Calculated properties

rev-vdW-DF2 run on COOH* → CO2* + H* on the Mo/Si-terminated (110) surface of tetragonal MoSi2 (remark: this method missed its lab check) finished: ETS − EIS, with the adsorbed reactant as initial state = 0.85 eV
RPBE//rev-vdW-DF2 run on the reaction CHCHCHC* → CHCHC* + CH* on Ru(0001) precovered with 11.8 O per nm², 1.02 nm² cell finished: ETS − EIS, with the adsorbed reactant as initial state = 1.07 eV, ΔΔE_TS (covered − clean, each vs. gas phase) = 2.86 eV
r2SCAN+rVV10//rev-vdW-DF2 run on Si2H6(ads) → SiH3SiH2(ads) + H(ads) on Mo(110) at a Cl precoverage of 5.3 nm⁻², supercell area of 1.12 nm² (remark: the same calculation in rev-vdW-DF2 missed its lab check on clean surfaces' barriers; an adsorbate has partly split; it may split as it lands; the top lies below the separated reactants or products) finished: ETS − EIS, with the adsorbed reactant as initial state = 0.04 eV
RPBE//rev-vdW-DF2 run on dissociation of adsorbed SiH3N(CH3)2 into adsorbed N(CH3)2 and SiH3 on the Si-terminated C54 TiSi2(111) surface (remark: only an estimate, as no saddle converged) finished: ETS − EIS, with the adsorbed reactant as initial state = 0.34 eV, saddle-point energy with respect to the gaseous reactant = 0.33 eV
optB88-vdW//rev-vdW-DF2 run on the reaction CH3CH2CH* → CH3CH2C* + H* on Ni-terminated δ-Ni2Si(100) (axes b < a < c) (remark: the same calculation in rev-vdW-DF2 missed its lab check) finished: ETS − EIS, with the adsorbed reactant as initial state = 0.80 eV
RPBE//rev-vdW-DF2 run on Al(CH3)Cl2(a) → AlCl2(a) + CH3(a) on the rhodium (211) surface finished: ETS − EIS, with the adsorbed reactant as initial state = 0.06 eV, saddle-point energy with respect to the gaseous reactant = -1.29 eV
r2SCAN+rVV10//rev-vdW-DF2 run on reaction Ir(cyclo[CCH2CH2CHCHCH2CH2CH])* → Ir* + cyclo[CCH2CH2CHCHCH2CH2CH]* on Si-terminated IrSi(011) (axes b < a < c) (remark: the same calculation in rev-vdW-DF2 missed its lab check; only an estimate, as no saddle converged) finished: ETS − EIS, with the adsorbed reactant as initial state = 2.31 eV
rev-vdW-DF2 run on dissociation of adsorbed cyclo[CCCH2CH2CCCH2CH] into cyclo[CCCH2CHCCCHCH2]* and H* on Ir(211) (remark: this method missed its lab check) finished: ETS − EIS, with the adsorbed reactant as initial state = 0.77 eV
rev-vdW-DF2 run on C2H6(ads) → 2 CH3(ads) on IrAl(110) with Al/Ir termination (remark: this method missed its lab check) finished: ETS − EIS, with the adsorbed reactant as initial state = 2.83 eV, saddle-point energy with respect to the gaseous reactant = 2.61 eV
r2SCAN+rVV10//rev-vdW-DF2 run on the reaction MoO2(NH)* → MoO(NH)* + O* on Mo/N-terminated β-Mo2N(001) (remark: the same calculation in rev-vdW-DF2 missed its lab check; the saddle has no imaginary mode on a rigid slab) finished: ETS − EIS, with the adsorbed reactant as initial state = 0.93 eV